Calculated properties

1. rock-salt NaCl (space group Fm-3m): PBEsol bulk elastic modulus 26 GPa [measured: bulk modulus 25.3 GPa]
2. In2SrP2 (space group R-3m): PBEsol bulk elastic modulus 56 GPa
3. PdPt4 (space group R-3m): PET-OMAD-S (machine-learned potential) bulk elastic modulus 254 GPa
4. AgYSrSe3 (space group Cmcm): PBEsol bulk elastic modulus 50 GPa